Simulation summary

crystal	system	functional	remark	min. O-Mo bond distance [angstrom]	max. O-Mo bond distance [angstrom]	d(O–Mg_ads) [angstrom]
Mo(110), with half a layer of O in threefold hollows (2×1)	surface O atom (bonded to 3 Mo, and to Mg of the adsorbate; 0.1 Å above the adsorbate-free surface's top heavy atom; one of 2 alike) beside intact adsorbed MgCp2, coverage 0.89 per nm²	r²SCAN+rVV10	partly dissociated, with a bond stretched by over 18%	2.07	2.14	2.08